Relaxed structures from a DFT study of B substituting for Si at the coincidence interface of C54 TiSi2(001) with N-terminated wurtzite AlN(000-1)

They can include metastable forms and reference structures, such as a clean host or a free molecule. Learned potentials proposed many of the starting structures, and made any amorphous part.

A periodic cell (Al36BN36Si53Ti27), relaxed in r2SCAN with the first 30 atoms held:
153
Lattice="9.5153 0 0 4.7153 8.2648 0 1.3035 1.5472 25.1302" pbc="T T T"
N 5.257 5.02 20.749
N 11.582 5.033 20.733
N 3.676 2.253 20.753
N 8.428 5.037 20.828
N 9.986 7.765 20.846
N 6.824 7.767 20.883
N 6.841 2.275 20.965
N 10.032 2.282 20.958
N 13.161 7.754 20.977
Al 5.184 3.232 21.401
Al 11.701 3.245 21.384
Al 13.188 5.826 21.388
Al 6.824 5.908 21.403
Al 10.04 5.924 21.361
Al 8.422 8.72 21.412
Al 8.44 3.239 21.493
Al 11.546 8.679 21.51
Al 14.779 8.69 21.547
Si 3.765 4.089 23.588
Si 6.241 5.48 23.874
Si 10.752 5.456 23.879
Si 8.463 9.466 23.87
Ti 6.246 2.646 23.952
Ti 10.914 2.659 24.007
Si 8.569 3.918 23.984
Ti 8.534 6.824 24.014
Ti 13.298 6.858 23.999
Si 6.066 8.249 24.015
Si 11.073 8.272 23.987
Si 13.356 9.537 24.123
Ti 10.869 3.252 0.836
Si 1.423 0.519 0.941
Si 3.671 1.862 0.88
Ti 6.107 3.267 0.941
Si 3.762 4.655 0.933
Ti 8.455 7.386 0.929
Si 6.125 0.516 0.981
Si 8.479 1.862 0.992
Si 8.524 4.657 0.951
Si 6.042 6.006 0.975
Si 10.816 5.993 0.986
Ti 13.229 7.389 1.08
Si 3.788 0.555 3.05
Si 8.532 0.552 3.129
Si 1.325 1.899 3.052
Si 6.082 1.888 3.08
Ti 3.735 3.265 3.053
Ti 8.483 3.286 3.095
Si 10.897 4.632 3.062
Si 6.148 4.667 3.094
Si 3.693 5.978 3.125
Si 8.44 6.025 3.099
Ti 6.089 7.411 3.098
Ti 10.857 7.398 3.099
Ti 2.583 1.257 5.191
Ti 7.33 1.284 5.205
Si 4.985 2.69 5.174
Si 9.754 2.655 5.196
Si 2.542 4.005 5.2
Si 7.297 4.01 5.24
Ti 4.951 5.4 5.219
Ti 9.697 5.388 5.215
Si 7.352 6.789 5.235
Si 12.094 6.772 5.206
Si 4.904 8.137 5.222
Si 9.637 8.122 5.185
Ti 4.936 1.309 7.244
Ti 9.728 1.273 7.338
Si 2.616 2.665 7.305
Si 4.938 4.014 7.345
Si 9.694 4.015 7.347
Si 4.985 6.815 7.329
Si 12.068 8.147 7.272
Si 7.391 2.648 7.389
Ti 7.319 5.415 7.394
Ti 12.124 5.411 7.352
Si 9.673 6.806 7.36
Si 7.278 8.191 7.423
Si 6.105 0.653 9.228
Si 3.894 2.286 9.368
Si 10.874 6.224 9.436
Ti 13.234 7.409 9.425
Ti 10.876 3.255 9.463
Si 8.634 4.725 9.473
Si 6.031 8.765 9.518
Si 8.501 1.765 9.567
Ti 6.239 3.452 9.575
Si 3.89 4.771 9.57
Si 6.072 6.193 9.565
Ti 8.515 7.453 9.618
B 2.595 1.577 10.73
Ti 11.356 8.249 11.449
Ti 8.425 3.262 11.574
Si 7.259 5.553 11.566
Ti 9.87 5.59 11.607
Si 5.488 2.521 11.736
Si 12.54 5.827 11.681
Si 11.457 3.381 11.83
Si 8.746 8.842 11.788
N 3.644 5.822 13.434
N 6.792 5.854 13.37
N 5.266 3.048 13.484
N 11.571 8.54 13.527
N 8.406 8.618 13.544
N 2.094 3.112 13.574
N 8.426 3.062 13.568
N 9.95 5.845 13.645
N 5.223 8.621 13.631
Al 5.236 4.926 13.958
Al 6.753 7.709 13.987
Al 13.206 7.705 14.01
Al 6.881 2.094 14.065
Al 9.994 2.113 14.087
Al 3.671 2.179 14.103
Al 8.372 4.91 14.057
Al 11.557 4.975 14.106
Al 9.999 7.669 14.109
N 5.243 4.947 15.882
N 6.834 7.687 15.924
N 13.146 7.689 15.95
N 3.669 2.202 15.973
N 6.847 2.175 15.96
N 10.015 2.214 15.988
N 8.378 4.938 15.961
N 11.593 4.955 15.984
N 9.986 7.72 15.991
Al 2.069 3.12 16.518
Al 5.276 3.118 16.487
Al 8.422 3.11 16.522
Al 3.667 5.888 16.491
Al 6.82 5.882 16.49
Al 9.973 5.877 16.478
Al 5.228 8.618 16.457
Al 8.388 8.614 16.508
Al 11.586 8.616 16.53
N 5.28 3.143 18.379
N 8.429 3.137 18.441
N 11.593 3.141 18.399
N 6.831 5.911 18.381
N 9.989 5.907 18.372
N 13.187 5.915 18.381
N 8.396 8.648 18.397
N 11.589 8.66 18.449
N 14.743 8.657 18.418
Al 3.679 2.227 18.894
Al 5.255 4.988 18.897
Al 8.416 4.992 18.931
Al 11.586 4.995 18.871
Al 9.987 7.738 18.942
Al 6.848 2.232 19.005
Al 10.024 2.225 18.997
Al 6.812 7.742 18.969
Al 13.176 7.737 19.006

A periodic cell (Al36BN36Si53Ti27), relaxed in r2SCAN with the first 30 atoms held:
153
Lattice="9.5153 0 0 4.7153 8.2648 0 1.3035 1.5472 25.1302" pbc="T T T"
N 5.257 5.02 20.749
N 11.582 5.033 20.733
N 3.676 2.253 20.753
N 8.428 5.037 20.828
N 9.986 7.765 20.846
N 6.824 7.767 20.883
N 6.841 2.275 20.965
N 10.032 2.282 20.958
N 13.161 7.754 20.977
Al 5.184 3.232 21.401
Al 11.701 3.245 21.384
Al 13.188 5.826 21.388
Al 6.824 5.908 21.403
Al 10.04 5.924 21.361
Al 8.422 8.72 21.412
Al 8.44 3.239 21.493
Al 11.546 8.679 21.51
Al 14.779 8.69 21.547
Si 3.765 4.089 23.588
Si 6.241 5.48 23.874
Si 10.752 5.456 23.879
Si 8.463 9.466 23.87
Ti 6.246 2.646 23.952
Ti 10.914 2.659 24.007
Si 8.569 3.918 23.984
Ti 8.534 6.824 24.014
Ti 13.298 6.858 23.999
Si 6.066 8.249 24.015
Si 11.073 8.272 23.987
Si 13.356 9.537 24.123
Ti 10.86 3.239 0.848
Si 3.663 1.847 0.897
Ti 6.097 3.253 0.948
Si 3.758 4.641 0.947
Ti 8.445 7.373 0.942
Si 1.416 0.506 0.955
Si 6.123 0.498 0.995
Si 8.465 1.848 0.999
Si 8.517 4.643 0.961
Si 6.031 5.989 0.988
Si 10.808 5.98 1
Ti 13.22 7.372 1.09
Si 3.768 0.536 3.085
Si 8.527 0.536 3.143
Si 1.308 1.881 3.074
Si 6.058 1.871 3.095
Ti 3.716 3.246 3.087
Ti 8.47 3.268 3.11
Si 10.892 4.62 3.088
Si 6.13 4.654 3.109
Si 3.676 5.957 3.145
Si 8.421 6.004 3.11
Ti 6.072 7.401 3.12
Ti 10.839 7.385 3.129
Ti 2.561 1.249 5.236
Ti 7.307 1.251 5.214
Si 4.963 2.648 5.223
Si 9.713 2.613 5.24
Ti 9.675 5.37 5.234
Si 12.086 6.75 5.235
Si 9.62 8.124 5.244
Si 2.511 3.957 5.254
Si 7.281 3.97 5.252
Ti 4.927 5.368 5.254
Si 7.329 6.768 5.25
Si 4.877 8.126 5.269
Si 7.226 2.573 7.331
Si 9.74 3.997 7.328
Si 12.089 8.138 7.331
Ti 4.876 1.289 7.376
Ti 9.675 1.282 7.433
Si 2.6 2.672 7.418
Si 4.858 3.95 7.384
Ti 7.296 5.376 7.394
Ti 12.099 5.396 7.393
Si 4.977 6.796 7.374
Si 9.684 6.784 7.374
Si 7.259 8.124 7.406
B 8.517 2.942 8.847
Si 6.23 0.704 9.302
Ti 10.722 3.192 9.541
Ti 6.22 3.472 9.538
Si 8.635 4.867 9.532
Si 10.912 6.222 9.453
Ti 13.277 7.442 9.513
Si 3.904 4.779 9.59
Si 6.09 6.15 9.554
Ti 8.499 7.457 9.577
Si 6.109 8.726 9.591
Si 3.684 2.222 10.017
Ti 8.381 3.147 11.41
Si 9.5 0.779 11.517
Ti 11.489 8.247 11.527
Si 7.29 5.557 11.564
Ti 9.868 5.692 11.615
Si 5.547 2.433 11.713
Si 12.592 5.868 11.713
Si 8.973 8.627 11.728
Si 11.593 3.634 11.76
N 5.218 8.653 13.313
N 5.28 3.03 13.442
N 6.782 5.86 13.355
N 2.117 3.141 13.497
N 8.42 3.087 13.509
N 3.678 5.849 13.477
N 8.394 8.639 13.456
N 11.619 8.551 13.617
N 9.957 5.844 13.679
Al 5.248 4.906 13.947
Al 6.784 7.708 13.9
Al 3.677 2.189 14.042
Al 10.003 2.199 13.992
Al 8.38 4.908 14.02
Al 13.207 7.693 14.029
Al 6.906 2.114 14.057
Al 11.57 4.991 14.099
Al 10.016 7.679 14.068
N 6.803 7.721 15.838
N 3.675 2.207 15.926
N 10.028 2.197 15.905
N 5.253 4.941 15.869
N 8.378 4.944 15.939
N 13.207 7.713 15.933
N 6.857 2.193 15.952
N 11.606 4.963 15.975
N 9.982 7.733 15.965
Al 9.974 5.886 16.449
Al 2.081 3.121 16.488
Al 5.281 3.118 16.476
Al 8.431 3.119 16.499
Al 3.687 5.889 16.478
Al 6.82 5.893 16.456
Al 5.246 8.642 16.508
Al 8.388 8.628 16.474
Al 11.594 8.629 16.495
N 5.28 3.145 18.369
N 8.441 3.141 18.421
N 11.592 3.141 18.374
N 6.833 5.927 18.355
N 9.992 5.913 18.352
N 13.191 5.924 18.368
N 8.391 8.651 18.369
N 11.596 8.661 18.424
N 14.751 8.67 18.425
Al 3.679 2.229 18.892
Al 5.259 4.994 18.892
Al 8.42 4.999 18.922
Al 11.587 5 18.863
Al 9.99 7.742 18.931
Al 6.853 2.234 18.996
Al 10.028 2.239 19.01
Al 6.821 7.746 18.977
Al 13.174 7.741 19.011

A periodic cell (Al36BN36Si53Ti27), relaxed in r2SCAN with the first 30 atoms held:
153
Lattice="9.5153 0 0 4.7153 8.2648 0 1.3035 1.5472 25.1302" pbc="T T T"
N 5.257 5.02 20.749
N 11.582 5.033 20.733
N 3.676 2.253 20.753
N 8.428 5.037 20.828
N 9.986 7.765 20.846
N 6.824 7.767 20.883
N 6.841 2.275 20.965
N 10.032 2.282 20.958
N 13.161 7.754 20.977
Al 5.184 3.232 21.401
Al 11.701 3.245 21.384
Al 13.188 5.826 21.388
Al 6.824 5.908 21.403
Al 10.04 5.924 21.361
Al 8.422 8.72 21.412
Al 8.44 3.239 21.493
Al 11.546 8.679 21.51
Al 14.779 8.69 21.547
Si 3.765 4.089 23.588
Si 6.241 5.48 23.874
Si 10.752 5.456 23.879
Si 8.463 9.466 23.87
Ti 6.246 2.646 23.952
Ti 10.914 2.659 24.007
Si 8.569 3.918 23.984
Ti 8.534 6.824 24.014
Ti 13.298 6.858 23.999
Si 6.066 8.249 24.015
Si 11.073 8.272 23.987
Si 13.356 9.537 24.123
Ti 10.858 3.211 0.848
Si 3.662 1.818 0.912
Ti 8.44 7.346 0.945
Si 1.413 0.48 0.954
Si 6.121 0.468 1.005
Si 8.46 1.816 1.004
Ti 6.092 3.219 0.955
Si 3.752 4.608 0.954
Si 8.512 4.614 0.962
Si 6.025 5.959 0.988
Si 10.804 5.952 1.006
Ti 13.215 7.338 1.093
Si 3.792 0.498 3.095
Si 8.536 0.496 3.146
Si 1.329 1.845 3.078
Si 6.072 1.835 3.117
Ti 3.743 3.204 3.109
Ti 8.488 3.232 3.115
Si 6.139 4.617 3.111
Si 10.916 4.573 3.087
Si 8.438 5.971 3.112
Ti 6.089 7.363 3.116
Si 3.69 5.919 3.156
Ti 10.854 7.346 3.151
Ti 2.569 1.181 5.24
Ti 7.326 1.192 5.233
Si 9.736 2.556 5.233
Si 7.281 3.928 5.235
Ti 9.692 5.301 5.224
Si 7.343 6.716 5.243
Si 4.977 2.561 5.286
Si 2.527 3.893 5.272
Ti 4.933 5.291 5.266
Si 12.091 6.678 5.267
Si 4.886 8.051 5.252
Si 9.645 8.077 5.292
Si 12.065 8.098 7.342
Ti 9.736 1.165 7.401
Si 2.632 2.593 7.417
Si 7.354 2.603 7.351
Si 4.88 3.872 7.42
Si 9.707 3.926 7.364
Ti 7.305 5.323 7.385
Ti 12.118 5.31 7.421
Si 4.984 6.721 7.369
Si 9.668 6.664 7.358
Si 7.301 8.064 7.408
Ti 4.976 1.183 7.512
B 11.188 8.584 9.129
Si 8.248 1.753 9.443
Si 10.915 6.337 9.433
Ti 10.741 3.057 9.54
Si 8.625 4.69 9.452
Si 6.096 6.093 9.53
Ti 13.291 7.395 9.499
Ti 6.219 3.372 9.573
Ti 8.529 7.391 9.579
Si 6.142 8.633 9.596
Si 3.881 4.695 9.674
Si 3.617 2.002 9.825
Ti 11.535 8.548 11.315
Si 9.542 0.808 11.512
Ti 8.483 3.23 11.513
Si 7.281 5.545 11.536
Ti 9.842 5.737 11.584
Si 5.391 2.543 11.717
Si 12.531 5.939 11.663
Si 8.912 8.709 11.698
Si 11.409 3.705 11.771
N 6.76 5.898 13.331
N 5.212 8.691 13.321
N 5.234 3.088 13.445
N 3.625 5.91 13.423
N 8.386 8.676 13.438
N 2.087 3.189 13.495
N 11.586 8.627 13.531
N 8.403 3.131 13.577
N 9.93 5.932 13.653
Al 5.209 4.972 13.924
Al 6.774 7.736 13.893
Al 3.639 2.23 14.035
Al 6.874 2.163 14.048
Al 9.986 2.231 14.014
Al 8.367 4.968 14.012
Al 13.162 7.756 13.987
Al 11.53 5.045 14.074
Al 10.016 7.748 14.056
N 5.227 4.983 15.849
N 6.792 7.751 15.832
N 3.652 2.239 15.918
N 6.831 2.228 15.946
N 10.016 2.225 15.916
N 8.365 4.989 15.934
N 13.178 7.753 15.903
N 11.584 5.001 15.956
N 9.974 7.778 15.955
Al 6.803 5.925 16.449
Al 9.96 5.927 16.443
Al 5.257 3.154 16.465
Al 8.413 3.155 16.481
Al 11.58 3.158 16.484
Al 3.662 5.929 16.464
Al 5.228 8.667 16.498
Al 8.374 8.66 16.47
Al 11.578 8.668 16.5
N 9.984 5.935 18.348
N 5.267 3.167 18.361
N 8.43 3.161 18.411
N 11.584 3.164 18.371
N 6.821 5.945 18.35
N 13.181 5.947 18.358
N 8.382 8.67 18.366
N 11.588 8.682 18.425
N 14.741 8.685 18.419
Al 3.67 2.247 18.89
Al 5.248 5.012 18.89
Al 8.412 5.016 18.918
Al 11.579 5.019 18.862
Al 9.982 7.76 18.931
Al 6.845 2.255 18.991
Al 10.018 2.256 19.002
Al 6.812 7.762 18.974
Al 13.166 7.758 19.011

A periodic cell (Al36BN36Si53Ti27), relaxed in r2SCAN with the first 30 atoms held:
153
Lattice="9.5153 0 0 4.7153 8.2648 0 1.3035 1.5472 25.1302" pbc="T T T"
N 5.257 5.02 20.749
N 11.582 5.033 20.733
N 3.676 2.253 20.753
N 8.428 5.037 20.828
N 9.986 7.765 20.846
N 6.824 7.767 20.883
N 6.841 2.275 20.965
N 10.032 2.282 20.958
N 13.161 7.754 20.977
Al 5.184 3.232 21.401
Al 11.701 3.245 21.384
Al 13.188 5.826 21.388
Al 6.824 5.908 21.403
Al 10.04 5.924 21.361
Al 8.422 8.72 21.412
Al 8.44 3.239 21.493
Al 11.546 8.679 21.51
Al 14.779 8.69 21.547
Si 3.765 4.089 23.588
Si 6.241 5.48 23.874
Si 10.752 5.456 23.879
Si 8.463 9.466 23.87
Ti 6.246 2.646 23.952
Ti 10.914 2.659 24.007
Si 8.569 3.918 23.984
Ti 8.534 6.824 24.014
Ti 13.298 6.858 23.999
Si 6.066 8.249 24.015
Si 11.073 8.272 23.987
Si 13.356 9.537 24.123
Ti 10.814 3.157 0.849
Si 3.618 1.766 0.902
Ti 8.397 7.29 0.942
Si 1.373 0.425 0.958
Si 6.078 0.411 1.009
Si 8.417 1.757 1.002
Ti 6.047 3.161 0.956
Si 3.708 4.554 0.957
Si 8.468 4.556 0.964
Si 5.984 5.9 0.985
Si 10.76 5.898 0.999
Ti 13.172 7.281 1.097
Si 3.704 0.433 3.092
Si 1.242 1.775 3.071
Si 5.987 1.77 3.116
Ti 3.652 3.143 3.106
Ti 8.399 3.165 3.114
Si 6.05 4.543 3.118
Si 10.829 4.509 3.085
Si 8.353 5.905 3.098
Ti 5.998 7.294 3.116
Si 8.449 0.43 3.157
Si 3.601 5.855 3.16
Ti 10.771 7.275 3.15
Ti 2.452 1.084 5.237
Ti 7.204 1.077 5.244
Si 9.619 2.446 5.221
Si 7.166 3.816 5.244
Ti 9.569 5.186 5.209
Si 7.22 6.594 5.237
Si 4.854 2.477 5.278
Si 2.404 3.813 5.271
Ti 4.817 5.193 5.269
Si 11.961 6.561 5.303
Si 4.763 7.93 5.256
Si 9.514 7.958 5.253
Si 9.531 3.78 7.332
Si 9.557 6.532 7.341
Ti 4.778 1.055 7.424
Ti 9.581 1.062 7.388
Si 7.178 2.449 7.375
Si 2.498 2.502 7.409
Si 4.747 3.775 7.422
Ti 7.144 5.218 7.392
Si 4.785 6.591 7.414
Si 7.101 7.932 7.358
Si 11.951 7.974 7.364
Ti 11.922 5.183 7.508
B 10.404 5.961 9.14
Si 8.617 4.623 9.436
Si 10.685 8.212 9.416
Si 8.261 1.697 9.452
Ti 6.148 3.365 9.532
Ti 8.304 7.252 9.488
Si 5.994 8.564 9.546
Si 3.476 1.681 9.647
Ti 10.663 3.059 9.562
Si 5.944 6.026 9.581
Ti 13.083 7.256 9.588
Si 3.749 4.374 9.861
Ti 10.036 6.095 11.335
Si 9.611 0.826 11.545
Ti 8.371 3.142 11.525
Si 7.346 5.577 11.498
Si 9.088 8.702 11.648
Ti 11.764 8.877 11.569
Si 11.484 3.815 11.728
Si 12.691 5.939 11.709
Si 5.55 2.64 11.771
N 6.866 5.94 13.312
N 5.318 8.735 13.341
N 3.705 5.961 13.449
N 8.465 8.741 13.408
N 5.278 3.174 13.477
N 2.137 3.273 13.454
N 8.494 3.214 13.58
N 10.022 6 13.568
N 11.691 8.682 13.629
Al 5.298 5.031 13.943
Al 6.881 7.785 13.884
Al 3.686 2.29 14.017
Al 10.062 2.292 14.005
Al 8.481 5.045 13.994
Al 10.08 7.798 14.035
Al 13.269 7.807 14.03
Al 6.944 2.25 14.05
Al 11.585 5.109 14.077
N 6.854 7.787 15.829
N 3.695 2.282 15.906
N 6.885 2.283 15.949
N 10.072 2.265 15.909
N 5.288 5.032 15.86
N 8.435 5.041 15.921
N 10.026 7.816 15.947
N 13.247 7.786 15.929
N 11.632 5.046 15.956
Al 2.112 3.198 16.484
Al 5.303 3.194 16.461
Al 8.468 3.201 16.474
Al 3.715 5.964 16.476
Al 6.865 5.964 16.451
Al 10.012 5.975 16.457
Al 5.292 8.706 16.501
Al 8.427 8.699 16.462
Al 11.629 8.711 16.482
N 5.293 3.188 18.359
N 8.462 3.186 18.407
N 11.613 3.188 18.37
N 6.853 5.965 18.352
N 10.014 5.96 18.355
N 13.209 5.967 18.366
N 8.412 8.693 18.361
N 11.617 8.706 18.418
N 14.775 8.709 18.421
Al 3.695 2.266 18.889
Al 5.276 5.03 18.89
Al 8.44 5.036 18.92
Al 11.605 5.039 18.865
Al 10.01 7.784 18.931
Al 6.871 2.276 18.984
Al 10.045 2.277 19.001
Al 6.841 7.781 18.974
Al 13.192 7.78 19.008

A slab (Al36BN36Si53Ti27, net moment 6.1 μB), relaxed in r2SCAN with the first 30 atoms held:
153
Lattice="9.5153 0 0 4.7153 8.2648 0 0 0 36.82" pbc="T T F"
N 11.582 5.033 13.535
N 3.676 2.253 13.556
N 5.257 5.02 13.551
N 8.428 5.037 13.63
N 9.986 7.765 13.648
N 6.824 7.767 13.685
N 6.841 2.275 13.767
N 10.032 2.282 13.76
N 13.161 7.754 13.779
Al 3.707 0.455 14.214
Al 2.186 3.245 14.186
Al 5.184 3.232 14.203
Al 3.673 5.826 14.19
Al 6.824 5.908 14.205
Al 10.04 5.924 14.163
Al 0.548 0.425 14.349
Al 6.831 0.414 14.312
Al 8.44 3.239 14.296
Si 3.765 4.089 16.39
Si 3.748 1.201 16.672
Si 6.241 5.48 16.676
Si 10.752 5.456 16.682
Si 6.358 0.007 16.789
Ti 6.246 2.646 16.754
Ti 10.914 2.659 16.809
Si 8.569 3.918 16.786
Ti 8.534 6.824 16.816
Ti 13.298 6.858 16.801
Si 6.066 8.249 16.817
Si 8.641 1.272 16.925
N 3.696 0.432 6.526
N 8.441 3.187 6.498
N 3.668 5.942 6.543
N 0.526 0.437 6.556
N 6.869 0.432 6.552
N 2.096 3.186 6.561
N 5.265 3.187 6.576
N 6.842 5.941 6.556
N 10.014 5.938 6.578
Al 3.643 2.224 6.865
Al 6.913 2.297 6.879
Al 10.007 2.321 6.859
Al 8.395 4.971 6.863
Al 11.655 5.006 6.868
Al 5.234 5.071 6.869
Al 13.173 7.719 6.881
Al 6.878 7.773 6.86
Al 9.947 7.809 6.88
N 6.842 2.247 8.828
N 10.022 2.239 8.833
N 3.697 2.281 8.84
N 5.267 4.997 8.841
N 8.436 5.028 8.834
N 11.573 5.023 8.844
N 6.791 7.782 8.829
N 10.029 7.77 8.829
N 13.168 7.814 8.828
Al 3.69 0.428 9.231
Al 3.666 5.951 9.218
Al 0.517 0.437 9.347
Al 6.874 0.434 9.346
Al 2.085 3.178 9.255
Al 5.274 3.177 9.315
Al 8.442 3.177 9.263
Al 6.841 5.947 9.272
Al 10.006 5.943 9.31
N 3.693 0.417 11.195
N 2.082 3.177 11.206
N 5.285 3.175 11.233
N 3.671 5.964 11.188
N 6.847 5.952 11.212
N 10.001 5.952 11.222
N 0.515 0.435 11.293
N 6.877 0.437 11.29
N 8.438 3.177 11.252
Al 11.599 5.026 11.629
Al 3.679 2.254 11.653
Al 5.258 5.029 11.65
Al 8.423 5.027 11.694
Al 6.833 7.773 11.734
Al 9.986 7.777 11.714
Al 6.856 2.273 11.764
Al 10.032 2.274 11.757
Al 13.173 7.762 11.775
Si 4.939 3.347 18.821
Ti 12.133 4.734 18.783
Ti 5.008 0.602 18.872
Si 2.698 2 18.877
Si 7.398 1.99 18.928
Si 9.735 3.334 18.929
Ti 7.374 4.736 18.889
Si 5.034 6.122 18.875
Si 9.793 6.13 18.888
Si 7.312 7.481 18.909
Si 12.082 7.475 18.921
Ti 9.779 0.595 19.029
Ti 2.625 0.613 21.037
Si 5.045 2.017 21.005
Si 7.344 3.344 21.049
Si 2.586 3.356 20.995
Ti 5.005 4.72 21.022
Ti 9.75 4.746 21.038
Si 7.395 6.131 21.037
Si 12.174 6.093 21.007
Si 9.704 7.486 21.024
Ti 7.405 0.592 21.057
Si 9.793 2.017 21.084
Si 4.952 7.433 21.085
Ti 3.82 2.674 23.146
Si 8.527 5.429 23.147
Ti 10.939 6.792 23.135
Si 8.577 8.197 23.144
Si 1.413 1.276 23.183
Si 6.16 1.289 23.157
Ti 8.562 2.675 23.185
Si 10.979 4.036 23.151
Si 6.227 4.081 23.198
Si 3.774 5.4 23.163
Ti 6.183 6.792 23.194
Si 13.345 8.189 23.184
Si 10.935 5.384 25.242
Si 10.966 8.187 25.242
Si 3.795 1.268 25.27
Si 8.563 1.281 25.32
Ti 6.183 2.661 25.331
Ti 10.971 2.666 25.328
Si 3.877 4.068 25.303
Si 8.497 4.122 25.283
Ti 8.544 6.814 25.288
Ti 13.333 6.796 25.325
Si 6.197 8.201 25.325
Si 6.12 5.405 25.401
Si 9.54 3.447 27.328
Si 9.818 6.1 27.338
Ti 5.043 0.585 27.378
Ti 12.107 4.623 27.42
Si 12.113 7.403 27.414
Ti 9.853 0.731 27.465
Si 2.838 1.896 27.496
Si 7.378 1.937 27.474
Si 4.992 3.405 27.526
Si 7.317 7.525 27.487
Si 4.933 6.199 27.647
Ti 7.389 4.756 27.659
B 10.919 2.771 28.596
Ti 10.259 4.793 29.433
Si 8.62 6.77 29.375
Ti 6.638 0.276 29.486
Ti 8.849 2.314 29.549
Si 6.337 2.954 29.515
Si 12.499 6.108 29.533
Si 13.859 7.98 29.691
Si 7.85 4.634 30.365

A slab (Al36BN36Si53Ti27, net moment 6.1 μB), relaxed in r2SCAN with the first 30 atoms held:
153
Lattice="9.5153 0 0 4.7153 8.2648 0 0 0 36.82" pbc="T T F"
N 11.582 5.033 13.535
N 3.676 2.253 13.556
N 5.257 5.02 13.551
N 8.428 5.037 13.63
N 9.986 7.765 13.648
N 6.824 7.767 13.685
N 6.841 2.275 13.767
N 10.032 2.282 13.76
N 13.161 7.754 13.779
Al 3.707 0.455 14.214
Al 2.186 3.245 14.186
Al 5.184 3.232 14.203
Al 3.673 5.826 14.19
Al 6.824 5.908 14.205
Al 10.04 5.924 14.163
Al 0.548 0.425 14.349
Al 6.831 0.414 14.312
Al 8.44 3.239 14.296
Si 3.765 4.089 16.39
Si 3.748 1.201 16.672
Si 6.241 5.48 16.676
Si 10.752 5.456 16.682
Si 6.358 0.007 16.789
Ti 6.246 2.646 16.754
Ti 10.914 2.659 16.809
Si 8.569 3.918 16.786
Ti 8.534 6.824 16.816
Ti 13.298 6.858 16.801
Si 6.066 8.249 16.817
Si 8.641 1.272 16.925
N 3.696 0.433 6.528
N 8.441 3.187 6.5
N 3.669 5.942 6.546
N 0.526 0.437 6.555
N 6.869 0.432 6.554
N 2.096 3.186 6.564
N 5.265 3.187 6.576
N 6.842 5.942 6.558
N 10.013 5.939 6.577
Al 3.643 2.224 6.866
Al 6.913 2.297 6.88
Al 10.007 2.321 6.859
Al 8.395 4.972 6.863
Al 11.655 5.006 6.869
Al 5.234 5.071 6.87
Al 13.173 7.72 6.882
Al 6.878 7.773 6.861
Al 9.947 7.81 6.881
N 6.842 2.248 8.828
N 10.022 2.239 8.833
N 3.698 2.281 8.841
N 5.267 4.997 8.841
N 8.436 5.028 8.835
N 11.573 5.024 8.845
N 6.791 7.783 8.829
N 10.029 7.77 8.83
N 13.169 7.815 8.828
Al 3.69 0.428 9.23
Al 3.666 5.951 9.218
Al 0.517 0.438 9.348
Al 6.875 0.435 9.345
Al 2.085 3.178 9.253
Al 5.275 3.177 9.316
Al 8.442 3.177 9.264
Al 6.842 5.947 9.271
Al 10.006 5.944 9.311
N 3.693 0.416 11.195
N 2.082 3.177 11.206
N 5.285 3.175 11.234
N 3.671 5.963 11.187
N 6.847 5.952 11.211
N 10.001 5.952 11.223
N 0.515 0.435 11.293
N 6.877 0.436 11.289
N 8.438 3.177 11.252
Al 11.599 5.026 11.629
Al 3.679 2.254 11.653
Al 5.259 5.029 11.65
Al 8.423 5.027 11.694
Al 6.833 7.773 11.733
Al 9.986 7.777 11.714
Al 6.856 2.273 11.764
Al 10.032 2.274 11.756
Al 13.173 7.762 11.775
Si 4.941 3.349 18.823
Ti 12.135 4.735 18.78
Ti 5.009 0.602 18.872
Si 2.697 1.999 18.871
Si 7.402 1.992 18.932
Si 9.735 3.336 18.927
Ti 7.375 4.736 18.893
Si 5.037 6.123 18.878
Si 9.793 6.128 18.886
Si 7.308 7.477 18.907
Si 12.086 7.478 18.922
Ti 9.78 0.596 19.027
Ti 2.628 0.613 21.028
Si 5.053 2.014 21.005
Si 2.582 3.359 20.985
Ti 5.009 4.716 21.031
Ti 9.746 4.75 21.036
Si 7.401 6.132 21.044
Si 12.172 6.091 21.004
Si 9.708 7.484 21.02
Ti 7.403 0.593 21.064
Si 9.787 2.02 21.08
Si 7.34 3.345 21.06
Si 4.955 7.436 21.085
Ti 3.807 2.678 23.124
Si 10.984 4.054 23.139
Ti 10.943 6.796 23.136
Si 8.573 8.178 23.129
Si 1.412 1.276 23.157
Si 6.16 1.306 23.172
Ti 8.572 2.676 23.199
Si 6.227 4.069 23.228
Si 3.778 5.415 23.155
Si 8.511 5.405 23.165
Ti 6.177 6.783 23.196
Si 13.35 8.191 23.189
Si 3.804 1.275 25.199
Si 10.963 8.198 25.241
Ti 10.965 2.678 25.285
Si 3.848 4.059 25.277
Si 8.568 4.077 25.33
Si 10.921 5.41 25.276
Ti 8.554 6.804 25.305
Ti 13.324 6.788 25.333
Si 6.171 8.209 25.297
Si 8.524 1.297 25.363
Ti 6.251 2.64 25.422
Si 6.136 5.402 25.408
B 7.983 2.248 27.191
Ti 4.858 0.45 27.285
Si 2.734 1.888 27.365
Si 9.742 3.395 27.435
Si 4.824 3.453 27.426
Si 9.786 6.101 27.421
Si 7.177 7.375 27.449
Si 12.115 7.516 27.398
Ti 9.827 0.679 27.452
Ti 12.089 4.642 27.451
Ti 7.38 4.634 27.635
Si 4.882 6.17 27.666
Si 6.361 2.066 28.428
Si 1.519 2.487 29.274
Si 8.344 6.617 29.428
Ti 8.564 2.288 29.451
Ti 10.752 7.748 29.465
Si 13.367 7.991 29.521
Ti 10.162 4.817 29.562
Si 12.497 5.862 29.683
Si 7.676 4.545 30.276
